Task: estimate the r²SCAN result for CuInHfSe2S in Cmcm.
Answer: mean Bader charge (Cu) 0.39 e, mean Bader charge (In) 0.74 e, mean Bader charge (Hf) 2.10 e, mean Bader charge (Se) -1.04 e and mean Bader charge (S) -1.15 e